First-principles data

cubic perovskite BTO (ε_biax = -2% in the (111) plane) was studied in LDA, where its directionally averaged hole effective mass (harmonic mean) equals 1.103 m_e.